formula & symmetry & case & theory & remark & result \\
\hline
Co2Ga3 & P-3m1 & ε = +2% along [0001], all other strain components zero & DFT-PBEsol & - & density of states within about 0.2 eV of the Fermi level 0.853 states/eV per atom; energy relative to the unstrained cell 5.097 meV/atom; uniaxial stress, positive in tension 6.010 GPa \\
CrPt4CoP & P4/mmm & - & PBEsol+SOC & doubtful & density of states within about 0.2 eV of the Fermi level 1.071 states/eV per atom; largest spin moment on one atom 2.523 μB; largest orbital moment on one atom, in size 0.121 μB \\
W3Au & Pm-3n & +0.8% uniaxial strain along [111] & v2-sregTM & doubtful & density of states within about 0.2 eV of the Fermi level 0.630 states/eV per atom \\
MoIr2 & P6/mmm & at the lattice parameters of MoNi2 & DFT (LDA) & - & density of states within about 0.2 eV of the Fermi level 0.683 states/eV per atom \\